Calculated properties

1. Ti2NbRu3, (110)-oriented film, about 9 Å thick ({110} on the underlying cubic axes), with Al for the outermost Ru: HISS density of states within about 0.2 eV of the Fermi level 0.284 states/eV per atom
2. RhTe6Br3 (R-3c, rhombohedral), Te-site Se (Se_Te), 4.17% Se: DD-r²SCANH calculated widest gap near the Fermi level 1.785 eV, calculated gap between filled and empty levels 1.785 eV
3. GaSiTe4 (I-4), Ge substituting for Ga, 1 in 8: r²SCAN+SOC (remark: doubtful: it includes the strain energy of another functional's geometry) substitution energy 0.48 eV
4. Ga2AsSb (P21), neutral Sb vacancy, 32-atom cell: SOGGA density of states within about 0.4 eV of the Fermi level 0.389 states/eV per atom
5. Mo3VS6Se2 (P-6m2, hexagonal), Mo-site Ta (Ta_Mo) (site 2 of 2), 1 in 9: rVV10 (remark: doubtful: the moment doesn't fit the electron count, so bands are partly filled on this k-mesh) density of states within about 0.4 eV of the Fermi level 0.228 states/eV per atom, spin polarisation near the Fermi level -2.60 %, net spin moment of the cell 2.857 μB, largest spin moment on one atom 0.892 μB
6. Sr3CaZn2, (110)-oriented film, about 8 Å thick, with Y for the outermost Ca: DFT (r2SCAN) density of states within about 0.2 eV of the Fermi level 0.933 states/eV per atom
7. Mn2FeSn (F-43m): PET-OMat-S (machine-learned potential) lowest optical phonon at the zone centre (negative if imaginary) 189.6 cm⁻¹
8. Cd4HgO5 (I4/m, tetragonal), (001) surface plane, 7.1 Å film: DFT (r2SCAN) (remark: doubtful: the average over energy may be far from the value at the Fermi level itself, and can even change the other way) density of states within about 0.2 eV of the Fermi level 0.224 states/eV per atom
9. AgZn2Ga (R3m, rhombohedral), (11-20) surface plane, 7.3 Å film: PET-MAD-S 1.6 (machine-learned potential) surface energy 0.76 J/m2
10. Cr3C2 (Cmcm), Sb substituting for Cr (site 1 of 2), 1 in 18: r²SCAN+rVV10 substitution energy 6.22 eV
11. Sr8ZnBi5 (I-4, tetragonal), neutral Bi self-interstitial (Bi_i), 28-atom cell: hybrid DFT (HSE06) (remark: doubtful: a label or description may not fit the structure that was computed) density of states within about 0.4 eV of the Fermi level 0.183 states/eV per atom
12. Mg3VO4 (P2/c, monoclinic): rSCAN largest spin moment on one atom 2.518 μB
13. W2Ru6Si3Ge (I4mm, tetragonal): DFT-PBEsol energy of formation -0.42 eV/atom
14. L12 VCo3, vanadium-site Mo (Mo_V), 1 in 8: hybrid DFT (HSE06) density of states within about 0.4 eV of the Fermi level 0.413 states/eV per atom
15. Ta4V2C3 (P3m1), neutral V vacancy (site 1 of 2), 36-atom cell: DFT (r2SCAN) density of states within about 0.4 eV of the Fermi level 0.418 states/eV per atom
16. BaMg3 (Fm-3m, cubic), (110) surface plane, 16.5 Å film: DFT-PBEsol density of states within about 0.2 eV of the Fermi level 0.777 states/eV per atom
17. LiBeN (P2_1/c, monoclinic), N-site P (P_N), 1 in 16: hybrid DFT (HSE06) lattice constant a 4.599 Å, lattice constant b 4.792 Å, lattice constant c 5.837 Å, mean distance from the doped site to its 3 nearest neighbours 2.063 Å, change in volume per atom 5.100 %
18. Ba2SrAl2As4 (P-1, triclinic): DFT (r2SCAN) calculated widest gap near the Fermi level 0.561 eV, calculated gap between filled and empty levels 0.561 eV
19. Ca3ZnAl3Ge2 (P-62m, hexagonal), neutral Ca vacancy (V_Ca), 27-atom cell, from the pure elements: WC (remark: doubtful: it includes the strain energy of another functional's geometry) defect formation energy 2.73 eV
20. barium metaniobate (BaNb2O6) (Pbam, orthorhombic): hybrid DFT (HSE06) energy of formation -2.96 eV/atom
21. Si (C2/m), (010) surface, 7.7 Å film, hydrogen-capped: DFT (LDA) (remark: doubtful: it includes the strain energy of another functional's geometry) surface energy relative to the bulk and H2 molecules 0.058 J/m²
22. CaLaZn (I4mm): DFT (r2SCAN) density of states within about 0.2 eV of the Fermi level 0.844 states/eV per atom, mean Fermi velocity 2.889 10⁵ m/s
23. In7GaAs6Sb2 (Pm, monoclinic), neutral Sb vacancy (V_Sb) (next to 4 In), 32-atom cell, from the pure elements: MACE-MPA-0+D3(BJ) (machine-learned potential) defect formation energy 1.21 eV
24. HfZr4Co5 (P4/mmm, tetragonal): DFT-PBEsol (remark: doubtful) largest spin moment on one atom 0.737 μB